{"compound": "Pb2SnHgTe4", "space_group": "No. 123", "method": "DFT (PBEsol)", "elastic tensor component C33 [GPa]": 90.08, "elastic tensor component C44 [GPa]": 8.64}
{"compound": "CsTaS3", "space_group": "No. 186", "system": "ε_biax = +2% in the (0001) plane", "method": "PET-OMat-S (machine-learned potential)", "volume [Å³ per atom]": 31.2}
{"compound": "MgSiO3", "space_group": "No. 8", "system": "P = 2.5 GPa", "experiment": "MgSiO3 (enstatite, Pbca) at ambient pressure: band gap 8.8 eV (300 K, normal-incidence specular reflectance)", "method": "GLLB-SC", "calculated direct band gap [eV]": 4.887}
{"compound": "HfTi3O8", "space_group": "C222", "method": "DFT (PBEsol)", "remark": "doubtful", "hole conductivity effective mass (directional harmonic mean) [m0]": 2.440}
{"compound": "Ga2PSb", "space_group": "No. 115", "system": "ε_biax = +1% in the (001) plane", "method": "DFT (PBEsol)", "remark": "without LO-TO splitting", "ω_max(Γ) [cm^-1]": 317}
{"compound": "SnSe", "space_group": "No. 194", "method": "revPBE", "remark": "doubtful", "density of states within about 0.2 eV of the Fermi energy [states/eV per atom]": 0.139}
{"compound": "Ni2CuIn", "space_group": "Amm2", "method": "DFT (PBEsol)", "D_calc [g cm⁻³]": 9.592, "mean NN distance [angstrom]": 2.522, "a-axis lattice constant [angstrom]": 4.230, "b [angstrom]": 5.259, "cell length c [angstrom]": 9.206, "mean bond length between the In site and its 12 nearest neighbours [angstrom]": 2.652}
{"compound": "SrPb3", "space_group": "No. 221", "system": "ε_biax = -3% in the (001) plane", "method": "DFT (PBEsol)", "remark": "doubtful", "density of states within about 0.2 eV of the Fermi energy [states/eV per atom]": 0.406, "mean Fermi velocity ⟨vF⟩ [10⁵ m/s]": 5.206, "strain energy [meV/atom]": 11.33}
{"compound": "Ga2SbP2As", "space_group": "No. 44", "system": "in the unit cell of Ga2AlP2As", "method": "DFT (PBEsol)", "mean NN distance [angstrom]": 2.332, "mean bond length between the Sb site and its 4 nearest neighbours [angstrom]": 2.658}
{"compound": "Pd2GeSi", "space_group": "No. 8", "method": "r2SCAN meta-GGA", "remark": "doubtful: it includes the strain energy of another functional's geometry", "E_form [eV per atom]": -0.45}
{"compound": "ferroelectric orthorhombic HfO2", "system": "under uniaxial strain of -0.8% in the [010] direction", "method": "SCAN", "electron effective mass m* [m0]": 1.84}
{"compound": "cubic CdF2", "experiment": "longitudinal speed of sound 4.838 km/s (fluorite, 295 K, Hill average of single-crystal constants, ultrasonic pulse), transverse speed of sound 2.26 km/s (fluorite, 295 K, Hill average of single-crystal constants, ultrasonic pulse), Debye temperature 337 K (fluorite, from elastic constants)", "method": "SevenNet-0 (machine-learned potential)", "vL (polycrystal) [km/s]": 4.339, "polycrystalline shear wave velocity [km/s]": 1.792, "Debye characteristic temperature from elastic data [K]": 252.0}
{"compound": "BaSrHfZrO6", "space_group": "No. 129", "method": "r2SCAN0", "calculated direct band gap [eV]": 6.111}
{"compound": "VTa2CN2", "space_group": "No. 156", "method": "DFT (PBEsol)", "density of states within about 0.2 eV of the Fermi energy [states/eV per atom]": 0.486, "intraband plasma frequency ωp (isotropic average) [eV]": 3.682, "ωp (basal plane) [eV]": 4.426, "c-axis Drude plasma frequency [eV]": 1.226, "ρ × λ (directional average) [10⁻¹⁶ Ω m²]": 12.89, "in-plane ρ0 × λ (⊥ c) [10⁻¹⁶ Ω m²]": 8.943}
{"compound": "CaCO3", "space_group": "No. 62", "system": "ε_biax = +2% in the (010) plane", "method": "PET-OMat-S (machine-learned potential)", "strain energy [meV/atom]": 2.953, "half-trace of the in-plane stress tensor (compression negative) [GPa]": 1.786}
{"compound": "LiMnF3", "space_group": "No. 56", "method": "DFT (PBE)", "magnetic moment per atom [Bohr magnetons per atom]": 1.00}